[r²SCAN] PbSnO4 [Cmmm]: cell volume per atom = 13.1 Å^3/atom
[r²SCAN+U] GaCrRuO6 [P42nm]: Pugh ratio (K/G) = 2.24, longitudinal speed of sound = 8.04 km s⁻¹, transverse speed of sound = 4.25 km s⁻¹, mean sound velocity v_m = 4.75 km s⁻¹, Debye temperature θ_D = 656 K, minimum lattice thermal conductivity = 2.0 W/(m·K)
[r²SCAN] HfNbCoSi2 [C2/m]: second-order elastic constant C46 = 7.0 GPa
[r²SCAN with spin–orbit coupling] Ag2VBr6 [C2/c]: V orbital moment for magnetization along the b axis = -0.019 μB, local orbital moment on V with [0.06 0 1] as the spin quantisation axis = -0.005 μB
[r²SCAN] Hf2Co3Ni [R-3m]: ħω_p (intraband, unscreened) = 3.41 eV, lowest plasmon excitation energy = 16.23 eV, LSPR quality factor −ε′/ε″ (λ = 633 nm) = 0.10, solar energy absorption of an opaque layer = 38 %, daylight transmittance of a 10 nm film = 16 %, energy width ΔE of the hyperbolic window = 0.00 eV
[r²SCAN] Fe2CoCuN [P4/mmm]: nearest-neighbour bond length d(Co–N) = 1.88 Å, nearest-neighbour bond length d(Fe–N) = 1.89 Å, nearest-neighbour bond length d(Fe–Cu) = 2.66 Å
[r²SCAN+U shifted to the HSE06 gap] Mn2TiF8 [C2/m]: long-wavelength refractive index = 1.62, electronic contribution to the dielectric constant = 2.64, n at 589 nm = 1.65, optical anisotropy Δn in the long-wavelength limit = 0.046, 589 nm birefringence = 0.051, ν_d = 30
[r²SCAN+U] RbKPuCl6 [Cc]: nearest-neighbour bond length d(Pu–Cl) = 2.60 Å, nearest-neighbour bond length d(K–Cl) = 3.22 Å, nearest-neighbour bond length d(Rb–Cl) = 3.31 Å
[HSE] NaCaB5O6(OH)6·5H2O [P-1]: calculated E_g (direct) = 7.23 eV, calculated E_g (with SOC) = 7.18 eV
[r²SCAN] AgIn8Bi2 [C2/m]: average Bader volume per Ag atom = 23.7 Å3, average Bader volume per In atom = 26.4 Å3, average Bader volume per Bi atom = 34.2 Å3
[r²SCAN] Na2Li2NpO4 [C2/m]: effective mass of holes at 4° to the bc-plane normal = 39 mₑ, hole effective mass along [010] = 42 mₑ
[r²SCAN] Hf4N3 [C2/m]: imaginary part of the dielectric constant due to interband transitions at 0.5 eV = 29, imaginary part of the dielectric constant due to interband transitions at 0.75 eV = 21, imaginary part of the dielectric constant due to interband transitions at 1 eV = 18, imaginary part of the dielectric constant due to interband transitions at 1.25 eV = 17, imaginary part of the dielectric constant due to interband transitions at 1.5 eV = 15, imaginary part of the dielectric constant due to interband transitions at 2 eV = 16
[r²SCAN+U shifted to the HSE06 gap] Li5CrCl8 [Cmmm]: long-wavelength refractive index = 1.76, electronic contribution to the dielectric constant = 3.10, n at 589 nm = 1.79, optical anisotropy Δn in the long-wavelength limit = 0.011, 589 nm birefringence = 0.013, ν_d = 32
[r²SCAN+rVV10 shifted to the HSE06 gap] C24H26N6O4 [P-1]: principal index of refraction at λ = 589 nm with vibration direction 9° from c = 1.72, refractive index for 589 nm light polarised at an angle of 13° to the a-axis = 1.83, refractive index at 589 nm for light polarized at 30° to b = 1.87
[r²SCAN] In3O3N [R-3m]: cell volume per atom = 13.7 Å^3/atom
[r²SCAN+U] Mg14MnFeO16 [Pmmm]: cell volume per atom = 9.5 Å^3/atom
[r²SCAN+rVV10] Ba4Bi6Se13 [P21/m]: calculated E_g (direct) = 0.70 eV, calculated E_g (with SOC) = 0.35 eV
[r²SCAN shifted to the HSE06 gap] YCuS2 [P3m1]: calculated absorption edge offset above E_g = 0.69 eV, absorption threshold for vertical transitions at α = 10 μm⁻¹ = 3.12 eV, direct optical absorption coefficient α at λ = 589 nm = 0.00 per μm, ideal solar cell efficiency η (thickness L = 0.5 μm, direct absorption) = 3.0 %
[r²SCAN] Ti2NiSb [P21/m], 121Sb Mössbauer effect: antimony isomer shift referenced to InSb = 2.10 mm/s, quadrupolar coupling constant at the Sb nucleus = -0.97 mm/s, EFG V_zz (Sb) = 2.22 ×10²¹ V/m², η of the EFG at Sb = 0.94
[r²SCAN] PrMnGe [P4/nmm] (remark: metallic, and in good metals electrons carry most of the heat): Pugh ratio (K/G) = 1.42, longitudinal speed of sound = 4.61 km s⁻¹, transverse speed of sound = 2.78 km s⁻¹, mean sound velocity v_m = 3.08 km s⁻¹, Debye temperature θ_D = 326 K, minimum lattice thermal conductivity = 0.72 W/(m·K)
[r²SCAN] CsCa(NO2)3 [R3]: modulus of the calcium nuclear quadrupole coupling e²Qq/h = 0.363 MHz, highest zero-field quadrupole resonance frequency of the Ca nuclei = 0.078 MHz, EFG V_zz (N) = -11.5 ×10²¹ V/m², η of the EFG at N = 0.31, modulus of the nitrogen nuclear quadrupole coupling e²Qq/h = 5.66 MHz, highest zero-field quadrupole resonance frequency of the N nuclei = 4.68 MHz
[r²SCAN+rVV10] Cs2KCd2Br7 [I4/mmm]: energy offset between the first and second valence bands = 0.00 eV
[r²SCAN+U] Rb4CaPu3O8 [R-3m]: average Bader charge of Rb = 0.80 e, average Bader charge of Ca = 1.56 e, average Bader charge of Pu = 2.13 e, average Bader charge of O = -1.40 e
[r²SCAN+rVV10] CsTlGeBr2Cl2 [I4mm]: average Bader charge of Cs = 0.85 e, average Bader charge of Tl = 0.75 e, average Bader charge of Ge = 1.11 e, average Bader charge of Br = -0.68 e, average Bader charge of Cl = -0.68 e